Simulation summary

Au2In [I4/mcm] / SCAN / near-Fermi-level density of states (DOS, window half-width ≈ 0.2 eV) 0.274 states/eV per atom
Sc₂AgGa₃ [Pmm2, no. 25], at 12 GPa / BLYP / near-Fermi-level density of states (DOS, window half-width ≈ 0.2 eV) 0.568 states/eV per atom
MnPd₂Ga [Fm-3m, no. 225] / optB86b-vdW / near-Fermi-level density of states (DOS, window half-width ≈ 0.2 eV) 0.497 states/eV per atom / average vF 6.177 10⁵ m/s / spin polarization P close to the Fermi level -21.27 % / largest local magnetic moment (spin contribution) 3.721 Bohr magnetons
RuMnTe₄ [P2/m, no. 10] / N12 / near-Fermi-level density of states (DOS, window half-width ≈ 0.2 eV) 0.672 states/eV per atom / spin polarization P close to the Fermi level -11.81 % / largest local magnetic moment (spin contribution) 2.924 Bohr magnetons
MnP-type NiSi [Pnma], +2.25% uniaxial strain along [010], other dimensions held / PBEsol / near-Fermi-level density of states (DOS, window half-width ≈ 0.2 eV) 0.258 states/eV per atom / energy relative to the unstrained structure 4.860 meV atom⁻¹ / uniaxial stress (tension positive) 5.810 GPa
Zr₂PdSi₂ [P4/mbm, no. 127] / PBEsol / near-Fermi-level density of states (DOS, window half-width ≈ 0.2 eV) 0.408 states/eV per atom / Voigt–Reuss–Hill shear modulus 95.11 GPa / Young's modulus (Voigt–Reuss–Hill average) 239.1 GPa / elastic stiffness constant C11 265.8 GPa / elastic stiffness constant C12 103.5 GPa / elastic stiffness constant C13 123.3 GPa
Ti₂NbCN₂ [Imm2, no. 44] / PBEsol / near-Fermi-level density of states (DOS, window half-width ≈ 0.2 eV) 0.365 states/eV per atom / Voigt–Reuss–Hill shear modulus 199.1 GPa / Young's modulus (Voigt–Reuss–Hill average) 488.9 GPa / free-carrier plasma energy averaged over all directions 6.664 eV / (ρλ)_avg over directions 7.952 10⁻¹⁶ Ω m² / Hill-averaged Poisson ratio 0.228
HfIrPtNi [Pmmm, no. 47] / r²SCAN+rVV10 (remark: doubtful: the cells may be in different spin or electronic states, so their differences needn't come from the stated change) / near-Fermi-level density of states (DOS, window half-width ≈ 0.2 eV) 0.422 states/eV per atom / average vF 3.978 10⁵ m/s
V3Mo2Rh [P4/mmm] / HSE06 / near-Fermi-level density of states (DOS, window half-width ≈ 0.2 eV) 0.448 states/eV per atom
ScTa₃Zr₂ [P-62m, no. 189] / MS-B86bl / near-Fermi-level density of states (DOS, window half-width ≈ 0.2 eV) 1.302 states/eV per atom
Ca₂Pt₃Au [R-3m, no. 166] / r²SCAN+rVV10 / near-Fermi-level density of states (DOS, window half-width ≈ 0.2 eV) 0.561 states/eV per atom
WAl₂ [Cmcm, no. 63], at 6 GPa / r2SCAN / near-Fermi-level density of states (DOS, window half-width ≈ 0.2 eV) 0.240 states/eV per atom